Q: What does r²SCAN give for SrGa2AlGe (Imm2, no. 44)?
A: The field gradient Vzz (Sr) is -1.00 ×10²¹ V/m², the field gradient's asymmetry (Sr) is 0.60, the quadrupole coupling size (Sr) is 7.38 MHz, the highest NQR line (Sr) is 1.19 MHz, the field gradient Vzz (Al) is -1.34 ×10²¹ V/m² and the field gradient's asymmetry (Al) is 0.30.